DFT results

| compound | symmetry | case | theory | remark | emission width at 0 K (electron capture at charge 0) [eV] | emission width at 0 K (hole capture at charge -1) [eV] |
|---|---|---|---|---|---|---|
| wurtzite AlN | P63mc | Si on Al's site next to a vacancy of Al, net spin 2 μB at charge 0 and 1 μB at charge -1 | DD-r2SCAN | such values missed their lab check | 0.55 | 0.51 |